TiN(100) (bare) versus OH-terminated a-Al2O3 at 7.2 per nm², initial uptake of bis(cyclopentadienyl)dihydridomolybdenum after the inhibitor aniline (100 Pa; a full layer wherever it stays), precursor pressure of 10 Pa by transition-state theory on optB88-vdW//r2SCAN+rVV10 (no better than guessing on published processes) (remark: r2SCAN+rVV10 missed its lab check on sticking probabilities; first steps on ideal surfaces, not a film's selectivity; one patch of a glass that a learned potential made; the limits are for a further step that takes 1 s or no time; the slab has a lower form; this approach missed its lab check on selectivity; uptake on TiN(100) is rough) => lower limit of log10(uptake rate on TiN(100) / uptake rate on Al2O3) at 150 °C -50.3, log10 of the TiN(100)/Al2O3 uptake rate ratio, upper limit, at 150 °C -41.9
diamond cubic Si [Fd-3m], interstitial Os, charge 0, spin 1, about Td symmetry, nucleus: Si with 4 Si at 2.32 to 2.39 Å and 1 Os at 2.45 Å, 2.45 Å from the atom with the most spin, mean of 4 alike by HSE06 hybrid DFT (remark: the isotropic part lacks core polarization) => isotropic hyperfine constant a(²⁹Si) -11.0 MHz, ²⁹Si dipolar hyperfine coupling T (A∥ = a_iso + 2T) 5.02 MHz